First-principles data

the gas-phase abstraction Al(N(CH3)2)3 + H → Al(CH3NCH2)(N(CH3)2)2 + H2
functional: ωB97X-D3(BJ)
q_Al (Hirshfeld, product 1): 0.59 e
length of the new H-H bond in the second product: 0.76 Å
Mayer bond order of the new H-H bond in the second product: 1.00